* Zn3Mg3La in P6_3/m, No. 176: r²SCAN states at the Fermi level 0.56 per eV per atom
* ZrRh3Al2 in P4/mmm: r²SCAN states at the Fermi level 0.42 per eV per atom
* Ca2Rh4PtSb3 in P-4m2: r²SCAN states at the Fermi level 0.76 per eV per atom
* CaAg2InS4 in I-42m: r²SCAN states at the Fermi level 0.16 per eV per atom
* Al3Sc2La in P4/mmm, No. 123: r²SCAN states at the Fermi level 0.52 per eV per atom
* Al7Au3La in R-3c, No. 167: r²SCAN states at the Fermi level 0.19 per eV per atom
* La3Ni2Pt7 in R-3m: r²SCAN states at the Fermi level 0.55 per eV per atom
* Ni2FeGe in P4/mmm: r²SCAN states at the Fermi level 0.34 per eV per atom
* IrAc2Br in R-3m, No. 166: r2SCAN+rVV10 states at the Fermi level 0.26 per eV per atom
* Pd5PaLi2 in I4/mmm, No. 139: r²SCAN states at the Fermi level 0.47 per eV per atom
* AlTaPt2 in P4/mmm, No. 123: r²SCAN states at the Fermi level 0.58 per eV per atom
* Cr2ZnTe4 in Fd-3m, No. 227: r2SCAN+rVV10 states at the Fermi level 0.023 per eV per atom
* AgCrTi in P4/nmm, No. 129: r²SCAN states at the Fermi level 0.29 per eV per atom
* MnZr2S4 in C2/m: r²SCAN states at the Fermi level 0.29 per eV per atom
* Cu3Rh2Sr in Cmcm, No. 63: r²SCAN states at the Fermi level 0.48 per eV per atom
* La3CTe in Pnma, No. 62: r2SCAN+rVV10 states at the Fermi level 0.39 per eV per atom
* In5Pd6Sc in Cmmm, No. 65: r²SCAN states at the Fermi level 0.33 per eV per atom
* HfPu3Na4Te8 in R-3m, No. 166: r2SCAN+rVV10 states at the Fermi level 0.53 per eV per atom
* Ta6W in R-3: r²SCAN states at the Fermi level 1.04 per eV per atom
* Ti3FeRh2Al3 in P-62m: r²SCAN states at the Fermi level 0.38 per eV per atom
* CuRhCoTa in Pmmm, No. 47: r²SCAN states at the Fermi level 0.17 per eV per atom
* Ga4Ir2ZrSc in Amm2, No. 38: r²SCAN states at the Fermi level 0.53 per eV per atom
* Al3PdNb2 in P6_3/mmc, No. 194: r²SCAN states at the Fermi level 0.24 per eV per atom
* La6Rh3Pt in P21/m: r²SCAN states at the Fermi level 0.72 per eV per atom